Within r2SCAN meta-GGA, an In atom (with a share of the trapped electrons; neighbours O at 2.17 and 2.22 Å; nearest metal Zn at 3.21 Å; 3.54 Å from the defect) at interstitial H (charge -1; as a hydroxyl; nearest metals Ga at 2.4 Å, Ga at 2.5 Å, Zn at 2.5 Å, Zn at 3.2 Å and In at 3.4 Å) in low-density amorphous InGaZnO4 (4.75 g/cm³) (remark: such values missed their lab check, which had only other elements; a learned potential made the glass; metals trap two of the electrons, and in HSE06 such forms are almost never as stable as charge +1; includes a lasting rearrangement of the glass) is found to have a nuclear quadrupole interaction constant C_Q(¹¹⁵In) of -411 MHz and an EFG asymmetry parameter η of 0.88.